r2SCAN+U gives GaO3V (R3c, rhombohedral) a density of 5.61 g/cm³. DFT-r2SCAN gives B4Fe2Mn (Immm, orthorhombic) a density of 6.28 g/cm³, an energy above competing phases of 31 meV/atom, a cohesive energy of 5.61 eV/atom and a states at Fermi level of 0.26 per eV per atom. DFT-r2SCAN predicts that EuO8P2Si (P-4, tetragonal) has a density of 3.55 g/cm³, an energy above competing phases of 182 meV/atom and a cohesive energy of 5.66 eV/atom. DFT-r2SCAN gives Ca2Ir2PtSi (C2/m, monoclinic) a density of 10.94 g/cm³, an energy above competing phases of 54 meV/atom and a states at Fermi level of 0.42 per eV per atom. DFT-r2SCAN predicts that KLuMg2Pb2 (P4/nmm) has a density of 6.43 g/cm³, a cohesive energy of 2.70 eV/atom and a states at Fermi level of 0.37 per eV per atom. DFT-PBEsol gives LuNiPb (P-62m, hexagonal) a density of 12.61 g/cm³ and a states at Fermi level of 0.36 per eV per atom. r2SCAN+rVV10 predicts that CrKSe2 (R-3m, rhombohedral) has a density of 4.47 g/cm³, an energy above competing phases of -63 meV/atom and a cohesive energy of 3.65 eV/atom. DFT-r2SCAN predicts that Y5Pd2Sb (I4/mcm) has a density of 6.28 g/cm³, an energy above competing phases of 1 meV/atom, a cohesive energy of 4.75 eV/atom and a states at Fermi level of 0.63 per eV per atom. DFT-r2SCAN gives K2Ni2O9Se3 (R3m, rhombohedral) a density of 4.21 g/cm³, an energy above competing phases of 8 meV/atom and a cohesive energy of 4.00 eV/atom. DFT-r2SCAN predicts that Ni2Ti (I4/mmm, tetragonal) has a density of 7.52 g/cm³, a cohesive energy of 5.04 eV/atom and a states at Fermi level of 0.78 per eV per atom. r2SCAN+rVV10 gives FO2Ta (Pc, monoclinic) a density of 7.57 g/cm³, an energy above competing phases of 102 meV/atom and a cohesive energy of 6.90 eV/atom. DFT-r2SCAN gives Hg2Rb (Imma, orthorhombic) a density of 7.76 g/cm³, a cohesive energy of 0.85 eV/atom and a states at Fermi level of 0.54 per eV per atom. In experiments on Hg2Rb (Imma), the density is 8.06 g/cm³ (KHg2 type). DFT-r2SCAN gives Ba2CaIrO6 (Fm-3m) a density of 6.83 g/cm³, an energy above competing phases of -112 meV/atom and a cohesive energy of 5.43 eV/atom. DFT-r2SCAN gives CaPtIn4 (Cmcm) a density of 8.14 g/cm³, an energy above competing phases of 7 meV/atom, a cohesive energy of 3.49 eV/atom and a states at Fermi level of 0.30 per eV per atom. DFT-r2SCAN gives Ir4Mn (I4/m, tetragonal) a density of 19.52 g/cm³, a cohesive energy of 6.54 eV/atom and a states at Fermi level of 0.768 per eV per atom. DFT-PBE predicts that AuInLa (P-62m, hexagonal) has a density of 9.64 g/cm³, an energy above competing phases of -47 meV/atom, a cohesive energy of 3.96 eV/atom and a states at Fermi level of 0.51 per eV per atom.